{"formula": "La₂AuZnAg₂", "sg": "Cm, No. 8", "xc": "MACE-MPA-0 (machine-learned potential)", "Γ-point frequency of the computational cell's topmost phonon branch [cm⁻¹]": 148.7}
{"formula": "ZnPtNi₂N", "sg": "P4/mmm, No. 123", "xc": "PBEsol+DMFT", "largest lasting magnetic moment of any d shell in the paramagnetic regime [Bohr magnetons]": 0.143, "maximum instantaneous local moment of a d shell [Bohr magnetons]": 1.058, "m*/m_band": 1.390}
{"formula": "MgHg₄S₄Se", "sg": "R3m, No. 160", "case": "-0.8% (0001) biaxial strain", "xc": "HISS", "calculated minimum direct band gap [eV]": 1.206, "strain energy [meV atom⁻¹]": 1.098, "mean in-plane stress (negative in compression) [GPa]": -0.859}
{"formula": "Mg₂NCl", "sg": "R3̄m, No. 166", "xc": "DFT (r2SCAN)", "calculated minimum direct band gap [eV]": 3.120}
{"formula": "FeRhF₆", "sg": "R3̄, No. 148", "xc": "r²SCAN-L", "highest spin moment of any atom [Bohr magnetons]": 4.050}
{"formula": "ZrRuTe", "sg": "F-43m", "case": "+1.6% uniaxial strain along [111]", "xc": "PET-OMat-S (machine-learned potential)", "min. optical phonon freq. at Γ (imag. as negative) [cm⁻¹]": 168.6}
{"formula": "KInMo2O8", "sg": "P-3m1", "xc": "SevenNet-0 (machine-learned potential)", "remark": "without LO-TO splitting", "ω_max(Γ) [cm⁻¹]": 922}
{"formula": "KYS₂", "sg": "R3̄m, No. 166", "xc": "r²SCAN+D3(BJ)-ATM", "remark": "without LO-TO splitting", "ω_max(Γ) [cm⁻¹]": 278}
{"formula": "NaBeSb", "sg": "P4/nmm, No. 129", "case": "using the NaBeAs cell parameters", "xc": "hybrid DFT (HSE06)", "calculated energy band gap [eV]": 0.8}
{"formula": "TiSi2C3", "sg": "P3m1", "xc": "LAK", "remark": "doubtful: it includes the strain energy of another functional's geometry", "formation energy from the elements [eV atom⁻¹]": -0.2}
{"formula": "Cu2CdSnTe4", "sg": "I-42m", "xc": "DFT (r2SCAN)", "formation energy from the elements [eV atom⁻¹]": -0.3}
{"formula": "MoPtAl₂", "sg": "P4/mmm, No. 123", "case": "-1% (001) biaxial strain", "xc": "rev-vdW-DF2", "min. optical phonon freq. at Γ (imag. as negative) [cm⁻¹]": 110.2}
{"formula": "Ti₆MoSn", "sg": "Pm3̄, No. 200", "xc": "PET-MAD-S 1.6 (machine-learned potential)", "modulus of rigidity (Hill average) [GPa]": 40.06, "Hill-averaged Young's modulus [GPa]": 107.8, "elastic stiffness constant C11 [GPa]": 166.2, "elastic stiffness constant C12 [GPa]": 91.03, "elastic stiffness constant C44 [GPa]": 41.79, "ν_VRH": 0.345}
{"formula": "Ga₄TeSe₂S", "sg": "Pm, No. 6", "xc": "DFT (LDA)", "calculated energy band gap [eV]": 0.7}
{"formula": "Cd₂SeTe", "sg": "I4̄2d, No. 122", "xc": "SevenNet-0+D3(BJ) (machine-learned potential)", "remark": "without LO-TO splitting", "ω_max(Γ) [cm⁻¹]": 176}
{"formula": "InAlSe₃", "sg": "C2/m, No. 12", "xc": "DFT (LDA)", "effective mass of electrons [m0]": 0.14}
{"formula": "BaZn₂Al₃", "sg": "P6/mmm, No. 191", "xc": "DFT (PBEsol)", "formation energy from the elements [eV atom⁻¹]": -0.2}
{"formula": "MgSc₂Se₄", "sg": "I4̄2m, No. 121", "xc": "MACE-MPA-0+D3(BJ) (machine-learned potential)", "min. optical phonon freq. at Γ (imag. as negative) [cm⁻¹]": 75.17}
{"formula": "TiTa2Sb", "sg": "P42/mmc", "xc": "SevenNet-0 (machine-learned potential)", "remark": "without LO-TO splitting", "ω_max(Γ) [cm⁻¹]": 229}
{"formula": "BeCdZn₂Se₄", "sg": "R3m, No. 160", "xc": "DFT (r2SCAN)", "mean atomic volume [Å3/atom]": 23}
{"formula": "Ba₂SrNiO₄", "sg": "C2/c, No. 15", "xc": "DFT (PBEsol)", "longitudinal acoustic velocity (polycrystalline average) [km s⁻¹]": 4.756, "polycrystalline transverse sound velocity [km s⁻¹]": 2.551, "Debye temperature derived from elastic moduli [K]": 330.4}
{"formula": "BaPdSn", "sg": "P6₃/mmc, No. 194", "case": "using the BaCuSn cell parameters", "xc": "MS-PBEl", "N(E) within ~0.2 eV of E_F [states/eV per atom]": 0.938}
{"formula": "Cs4Br2IClF4", "sg": "Amm2", "xc": "r²SCAN+SOC", "formation energy from the elements [eV atom⁻¹]": -2.0}
{"formula": "YCoNiB2", "sg": "I-4m2", "xc": "hybrid DFT (HSE06)", "elastic stiffness constant C33 [GPa]": 180.4, "elastic stiffness constant C44 [GPa]": 122.8, "ν_VRH": 0.189, "longitudinal acoustic velocity (polycrystalline average) [km s⁻¹]": 6.946, "polycrystalline transverse sound velocity [km s⁻¹]": 4.300, "Debye temperature derived from elastic moduli [K]": 623.8}